According to r2SCAN+rVV10, Mo on Si's site near the interface of amorphous SiO2 on monolayer MoS2 (4.2 Å into the amorphous SiO2 from interface 2, at a site bonded to 4 O) (remark: one site in one model; the same calculation in HSE06 missed its lab check) has a transition level above valence band of monolayer MoS2 (+1/0) of 0.50 eV.
According to HISS, a Mo vacancy (V_Mo) close to the interface between amorphous HfO<sub>2</sub> and the underlying monolayer MoS<sub>2</sub> (3.1 Å into the monolayer MoS2 from interface 2, at a site bonded to 6 S) (remark: one site in one model; the carrier is trapped on other atoms nearby; not converged with the cell's size; a broken-symmetry spin state; the same calculation in HSE06 missed its lab check) has a transition level above valence band of monolayer MoS2 (+2/+1) of 0.71 eV.